Calculated properties

When the (010) surface of PdAu2Sn4 [C2/m] (10.4 Å film) is calculated with vdW-DF3-opt2, the workfunction is 4.69 eV.

We ran HSE06 on the (100) facet of monoclinic Pd2Co [C2/m, no. 12] (9.7 Å film) and found that its workfunction is 4.48 eV.

We ran r2SCAN on the (110) facet of cubic GaFeRuHf [F-43m, no. 216] (8.6 Å film) and found that its workfunction is 4.40 eV.

We ran GAM on the (11-20) facet of hexagonal Mo2TaCN2 [P-6m2, no. 187] (8.7 Å film) and found that its workfunction is 4.28 eV.

When the (101) surface of TiW4 [I4/m] (8.6 Å film) is calculated with r2SCAN+SOC, the workfunction is 4.00 eV.

When the (110) facet of tetragonal Sn3CdTe4 [P4/mmm, no. 123] (6.2 Å film) is calculated with PBEsol, the workfunction is 4.10 eV.

When a (100) film of Ta4N5 (about 14 Å thick, with C for the outermost N) is calculated with optPBE-vdW, the workfunction is 3.96 eV.

We ran HSE06 on the (110) surface of IrRhZnSi [F-43m] (8.4 Å film) and found that its workfunction is 5.01 eV.

When the (100) facet of tetragonal Pd2Ca4N [I4/mmm, no. 139] (11.7 Å film) is calculated with vdW-DF2, the workfunction is 3.18 eV.

When the (101) facet of tetragonal In4AgLa5 [P4/mmm, no. 123] (10.9 Å film) is calculated with HSE12, the workfunction is 3.61 eV.

We ran BLYP+SOC on the (10-11) facet of AlB2-type CrB2 (3.9 Å film) and found that its workfunction is 4.81 eV. Experiment gives CrB2 (hexagonal, P6/mmm) a work function of 3.4 eV.

When the (010) facet of orthorhombic Pd11V [Cmmm, no. 65] (17.4 Å film) is calculated with HSEsol, the workfunction is 5.08 eV.

We ran HSE06 on the (100) facet of tetragonal Hf3P [I-4, no. 82] (10.6 Å film) and found that its workfunction is 3.41 eV.

When the (100) surface of Sr2MgRhO6 [I4/m] (5.5 Å film) is calculated with PBEsol (remark: not the ground state), the workfunction is 5.43 eV.

When the (100) facet of monoclinic PdY2Ge [P21/m, no. 11] (10.8 Å film) is calculated with PBEsol, the workfunction is 3.08 eV.

We ran PBEsol on the (010) facet of orthorhombic Al2ZnNiIr2Zr3 [Amm2, no. 38] (18.3 Å film) and found that its workfunction is 4.10 eV.

We ran PBEsol on the (0001) facet of rhombohedral SnNiSb [R-3m, no. 166] (14.1 Å film) and found that its workfunction is 4.53 eV.

When the (10-10) facet of trigonal Bi2Hg [P-3m1, no. 164] (11.7 Å film) is calculated with HISS+SOC, the workfunction is 4.18 eV.

When the (110) facet of tetragonal GaFe4Ti3 [P4/mmm, no. 123] (8.2 Å film) is calculated with PBEsol, the workfunction is 4.59 eV.

When the (100) surface of Ca8Ga2Si [C2/m] (8.5 Å film) is calculated with HSE06, the workfunction is 2.75 eV.

We ran r2SCAN+SOC on the (101) facet of tetragonal AlTa [I41/amd, no. 141] (10.7 Å film) and found that its workfunction is 4.32 eV.

We ran BEEF-vdW on a slab cut parallel to the (10-10) plane of Zr2ScN3 (about 11 Å thick ({211} on the underlying cubic axes), with P for the outermost N) and found that its workfunction is 4.42 eV.

When the (100) facet of tetragonal RuMnLaP2 [I-4m2, no. 119] (6.0 Å film) is calculated with PBEsol (remark: doubtful), the workfunction is 3.82 eV.

We ran PBEsol on the (101) surface of Zr4AuGe [P4/mcc] (4.2 Å film) and found that its workfunction is 3.86 eV.

We ran r2SCAN+SOC on the (110) facet of tetragonal Mo2TaTi [P4mm, no. 99] (8.9 Å film) and found that its workfunction is 4.57 eV.

We ran HSE06 on the (101) surface of HfTa5Mo4 [P4/mmm] (9.5 Å film) and found that its workfunction is 3.66 eV.

We ran SCAN+rVV10 on a slab cut parallel to the (001) plane of NiPd4 (about 9 Å thick ({100} on the underlying cubic axes), with Li for the outermost Pd) and found that its workfunction is 3.11 eV.

When the (101) surface of Hf4FeSi [P4/mcc] (4.1 Å film) is calculated with LDA, the workfunction is 3.54 eV.

When a slab cut parallel to the (11-20) plane of InNbS2 (about 8 Å thick, with V for the outermost Nb) is calculated with PBEsol, the workfunction is 4.43 eV.

When the (110) facet of cubic Ga2IrCr [Fm-3m, no. 225] (4.3 Å film) is calculated with LDA, the workfunction is 4.83 eV.

We ran SCAN+rVV10 on the (001) surface of PdBiAs [P213] (6.3 Å film) and found that its workfunction is 4.55 eV.

We ran r2SCAN on the (110) facet of tetragonal ordered MgIn0.75Ga0.25 [P4/mmm, no. 123] (6.8 Å film) and found that its workfunction is 3.99 eV.